Simulation summary

PuCoC2 (Amm2), (001) biaxial strain, ε = +1.5%
functional: GGA-PBEsol
longest Pu bond length in the first coordination shell: 2.978 Å
strain perpendicular to the (001) plane: -1.338 %